* I41/amd CaCrO4(101) on P4mm BaTiO3(110): r2SCAN+rVV10 work of separation 0.96 J/m², shortest distance across 2.09 Å, interface dipole 1.02 eV
* Fm-3m Pb(110) on C2/m GaTe(20-1): r2SCAN+rVV10 with HSE06 band edges (remark: this method failed a lab check: a barrier's change between two metals on one substrate) electron barrier 0.56 eV, hole barrier 1.09 eV